Crystal, Space group, Method, High-frequency relative permittivity, ε_0 − ε_∞, Refractive index n, Optical anisotropy Δn, Normal-incidence reflectivity from ε_∞, Electronic polarizability [Å³ per formula unit]
Na2AgAs, Cmcm, r2SCAN, 9.47, 6.98, 3.08, 0.911, 0.260, 16.0